Calculated properties

Calculations on hcp Sn (P63/mmc) with DFT (LDA) (remark: doubtful: it includes the strain energy of another functional's geometry) yield an energy relative to the diamond structure of 24.39 meV/atom.
Calculations on Si (Ia-3) with revPBE (remark: doubtful: it includes the strain energy of another functional's geometry) yield an energy relative to the diamond structure of 170.0 meV/atom.
Calculations on C (R-3) with GFN1-xTB (tight binding) yield an energy relative to the diamond structure of 829.7 meV/atom.
Calculations on Ge-II with LAK (remark: doubtful: it includes the strain energy of another functional's geometry) yield an energy relative to the diamond structure of 504.0 meV/atom.